Calculated properties

v2-sregTM gives Ag2Co2PtAl5 (space group C2/m) a near-Fermi-level density of states (DOS, window half-width ≈ 0.2 eV) of 0.443 states/eV per atom.
PBEsol gives Au5In2 (space group Cccm, #66) (remark: without LO-TO splitting) an ω_max(Γ) of 165 cm⁻¹.
HSE06 predicts that Li5PO (space group P4/mmm) has a formation energy of -1.1 eV per atom.
PET-OMat-S (machine-learned potential) predicts that ScNi3Ga2 (space group P63/mmc, #194) has an elastic stiffness constant C44 of 52.61 GPa, a ν (Hill average) of 0.309, a polycrystalline longitudinal elastic wave velocity vl of 5.385 km/s, a transverse sound velocity vt of the polycrystalline aggregate of 2.829 km/s and a θD^el of 393.3 K.